{"compound": "RbNaNb2O6", "space_group": "Pm", "method": "r2SCAN", "volume per atom [Å³/atom]": 13.1}